Simulation summary

1. Al5La3O12 (space group No. 230): r2SCAN meta-GGA second-order elastic constant C11 308 GPa, second-order elastic constant C12 104 GPa, second-order elastic constant C44 90.2 GPa
2. Mg5Rh6Ga (space group Immm): r2SCAN meta-GGA second-order elastic constant C11 242 GPa, second-order elastic constant C12 97.9 GPa, second-order elastic constant C13 77.1 GPa, second-order elastic constant C22 215 GPa, second-order elastic constant C23 100 GPa, second-order elastic constant C33 241 GPa